According to r2SCAN+D3(BJ), mercury(II) sulfide (HgS) (space group P3121, trigonal) (remark: doubtful) has an energy relative to the P3221 structure of 142.2 meV/atom.